First-principles data

Task: estimate the HSE06+D3(BJ) result for InHS [P-1].
Answer: atomic volume 21.4 Å³/atom

Task: estimate the r²SCAN+D3(BJ)-ATM result for ORb [#64].
Answer: formation enthalpy -1.17 eV per atom
In the lab, Rb2O2 (Immm) shows a formation enthalpy of -472 kJ/mol (298 K).

Q: What does PET-MAD-S 1.6 (machine-learned potential) give for Cd2GeTe4 [I-4]?
A: The atomic volume is 33.5 Å³/atom.

Task: estimate the DFT-PBEsol result for CsCl-type CuTi (on the lattice of TiRu).
Answer: near-Fermi-level density of states (DOS, window half-width ≈ 0.2 eV) 1.876 states/eV per atom, average Fermi velocity 1.977 10⁵ m/s, largest on-site spin moment 0.000 μ_B and spin polarization near the Fermi level 2.68 %

Q: What does PBEsol+DMFT give for CuMnNi$_{2}$ [#15] (remark: not the ground state)?
A: The largest persistent d-electron local moment in the paramagnet is 3.508 μ_B and the largest equal-time local magnetic moment of any d shell is 3.667 μ_B.

Q: What does DFT-r2SCAN give for Rh3Si [I4/mcm] (remark: doubtful: it includes the strain energy of another functional's geometry)?
A: The formation enthalpy is -0.51 eV per atom.

Task: estimate the DFT-HSE06 result for CaMg5N2Bi2 [I4/mmm] (remark: doubtful: it includes the strain energy of another functional's geometry).
Answer: formation energy referenced to the Pm$\bar{3}$m phases of Ca$_{3}$NBi and Mg$_{3}$NBi 12.89 meV per atom

Q: What does PET-OMAD-S (machine-learned potential) give for Hg2ZnSeTe2 [Imm2]?
A: The atomic volume is 30.2 Å³/atom.

Q: What does DFT-PBEsol give for reidite (O$_{4}$SiZr) [#88] (at 15 GPa)?
A: The static dielectric constant ε$_{0}$ is 15.1.
Experiment gives O4SiZr (tetragonal, I41/amd) at ambient pressure a static permittivity of 12.

Task: estimate the M06 result for CaO$_{3}$Sr$_{2}$ [#164] (+1% biaxial strain in the (0001) plane).
Answer: calculated E$_{gap}$ 5.56 eV

Q: What does DFT (LDA) give for GaNb [#63] (-1% biaxial strain in the (010) plane) (remark: doubtful: the average over energy may be far from the value at the Fermi level itself, and can even change the other way)?
A: The near-Fermi-level density of states (DOS, window half-width ≈ 0.2 eV) is 0.256 states/eV per atom.

Task: estimate the GFN1-xTB (tight binding) result for Ga2Al3P2As3 [R3m].
Answer: lowest zone-center optical phonon frequency (negative if imaginary) 39.98 cm⁻¹

Q: What does PBEsol+DMFT give for Fe2BiSbO8 [Immm] (+1.6% uniaxial strain along [100])?
A: The largest persistent d-electron local moment in the paramagnet is 4.702 μ_B and the largest equal-time local magnetic moment of any d shell is 4.731 μ_B.

Task: estimate the PET-OMat-S (machine-learned potential) result for CoPt$_{8}$ [#139] (remark: without LO-TO splitting).
Answer: highest-frequency Γ mode without LO–TO splitting 171 cm⁻¹

Task: estimate the PBEsol+DMFT result for Nb4V2CN5 [P3m1].
Answer: largest persistent d-electron local moment in the paramagnet 0.174 μ_B, largest equal-time local magnetic moment of any d shell 1.715 μ_B and quasiparticle mass renormalisation 1.197

Q: What does PBEsol+SOC give for MoSi2-type AlAu$_{2}$ [#139] (+1% biaxial strain in the (001) plane)?
A: The near-Fermi-level density of states (DOS, window half-width ≈ 0.2 eV) is 0.255 states/eV per atom, the average Fermi velocity is 10.83 10⁵ m/s, the energy relative to the unstrained structure is 1.427 meV per atom and the ⟨σ$_{∥}$⟩ (tension positive) is 1.491 GPa.

Q: What does PET-OMat-S+D3(BJ) (machine-learned potential) give for LiTaOsPb [F-43m] (remark: without LO-TO splitting)?
A: The highest-frequency Γ mode without LO–TO splitting is 385 cm⁻¹.

Q: What does MACE-MPA-0 (machine-learned potential) give for Ga3AlSb3As [Cm]?
A: The formation enthalpy is -0.21 eV per atom.

Task: estimate the PET-OMat-S (machine-learned potential) result for Hg$_{4}$S$_{3}$Se [#8].
Answer: atomic volume 27.9 Å³/atom

Task: estimate the RPA@r²SCAN result for PdTi$_{4}$Zn [#65].
Answer: formation enthalpy -0.32 eV per atom

Q: What does MACE-MPA-0 (machine-learned potential) give for InAlAsSb [Pmm2] (+2.4% uniaxial strain along [010]) (remark: without LO-TO splitting)?
A: The highest-frequency Γ mode without LO–TO splitting is 309 cm⁻¹.

Q: What does PBEsol+D3(BJ) give for AlBP$_{2}$ [#115] (-0.5% uniaxial strain along [110])?
A: The energy relative to the unstrained structure is 0.155 meV per atom and the tension-positive uniaxial stress is -0.610 GPa.

Task: estimate the DFT-PBEsol result for C$_{2}$HfV$_{2}$ [#71].
Answer: Debye temperature (elastic) 607.7 K

Q: What does DFT-HSE06 give for AgCo$_{7}$ [#225]?
A: The calculated E$_{gap}$ is 0.00 eV.

Q: What does DFT-r2SCAN give for Cd$_{2}$K$_{2}$SnTe$_{4}$ [#12]?
A: The K-site bond length averaged over the 14 nearest neighbours is 4.031 Å.

Task: estimate the MACE-MPA-0 (machine-learned potential) result for Ti$_{4}$Zn [#139] (-1.2% biaxial strain in the (100) plane) (remark: without LO-TO splitting).
Answer: highest-frequency Γ mode without LO–TO splitting 254 cm⁻¹

Q: What does DFT (LDA) give for Ge$_{5}$PbSi$_{2}$ [#25]?
A: The atomic volume is 22.8 Å³/atom.

Q: What does r²SCAN+D3(BJ) give for GaN$_{4}$Sc$_{2}$Y [#160] (remark: without LO-TO splitting)?
A: The highest-frequency Γ mode without LO–TO splitting is 657 cm⁻¹.

Task: estimate the HSE12 result for AuPt$_{5}$ [#123] (-2.4% biaxial strain in the (001) plane).
Answer: near-Fermi-level density of states (DOS, window half-width ≈ 0.2 eV) 0.849 states/eV per atom and ⟨σ$_{∥}$⟩ (tension positive) -4.365 GPa

Task: estimate the optB88-vdW result for CoGe$_{4}$Mn$_{2}$RuY$_{2}$ [#21].
Answer: net spin moment 0.57 μB/atom

Q: What does DFT-r2SCAN give for Br$_{3}$I$_{2}$NaTl$_{4}$ [#12]?
A: The Na-site bond length averaged over the 6 nearest neighbours is 3.221 Å.

Q: What does SevenNet-0 (machine-learned potential) give for tetragonal O$_{3}$PbTi (-2.4% uniaxial strain along [100])?
A: The energy relative to the unstrained structure is 2.686 meV per atom and the tension-positive uniaxial stress is -2.445 GPa.